Calculated properties

Ga₅As₃Te₃ [Pmm2], neutral vacancy on the Te sublattice (3-fold site), 66 atoms per supercell, pure elements as reference by PET-MAD-S 1.6 (machine-learned potential) → formation energy E_f 2.80 eV